| crystal | case | method | remark | result |
|---|---|---|---|---|
| the reaction Ru(cymene)(chd)* → Ru(chd)* + cymene* on Ru(10-15) precovered with 5.9 O per nm² | 1.69 nm² cell, chd: 1,3-cyclohexadiene, cymene: p-cymene | harmonic transition-state theory on RPBE//rev-vdW-DF2 | the layer rearranges into a higher form than its reference, and a lower one may exist; an adsorbate's ring lies on the surface, and has nearly left its metal; an adsorbed state may be short-lived; it may split as it lands; the barrier may be far too high, as the path may not begin at the reactant's lowest pose; the search may have missed a lower arrangement of the layer; the path may rise further; only an estimate, as no saddle converged; may be too fast, as any rise to the separated fragments isn't counted; the reactant is unbound in this method, so this means little | log10 of the forward rate constant in s⁻¹ (200 °C) 9.4; log10 of the forward rate constant in s⁻¹ (300 °C) 10.1; log10 of the forward rate constant in s⁻¹ (400 °C) 10.5 |
| the reaction Mo(CH2CHCH2)Cp(CO)2* → MoCp(CO)2* + CH2CHCH2* on Mo(321) precovered with 10.8 H per nm² | 1.67 nm² cell | harmonic transition-state theory on r²SCAN+rVV10//rev-vdW-DF2 | the same calculation in rev-vdW-DF2 missed its lab check on clean surfaces' barriers; an adsorbate's ring lies on the surface, and has nearly left its metal; may be too fast, as any rise to the separated fragments isn't counted | log10 of the forward rate constant in s⁻¹ (200 °C) 4.8; log10 of the forward rate constant in s⁻¹ (300 °C) 6.4; log10 of the forward rate constant in s⁻¹ (400 °C) 7.6 |
| the reaction CH3Cl* → CH3* + Cl* on Al-terminated NiAl(100) | - | harmonic transition-state theory on RPBE//rev-vdW-DF2 | - | log10 of the forward rate constant in s⁻¹ (200 °C) 11.6; log10 of the forward rate constant in s⁻¹ (300 °C) 12.0; log10 of the forward rate constant in s⁻¹ (400 °C) 12.2; log10 of the backward rate constant in s⁻¹ (300 °C, per site at unit coverages) -10.7; log10 of the reaction probability per collision from the gas (300 °C) -3.3 |
| the reaction C2H5* → C2H4* + H* on Rh(100) | - | harmonic transition-state theory on optB88-vdW//rev-vdW-DF2 | the same calculation in rev-vdW-DF2 missed its lab check on barriers | log10 of the forward rate constant in s⁻¹ (200 °C) 10.6; log10 of the forward rate constant in s⁻¹ (300 °C) 11.0; log10 of the forward rate constant in s⁻¹ (400 °C) 11.3; log10 of the backward rate constant in s⁻¹ (300 °C, per site at unit coverages) 6.6 |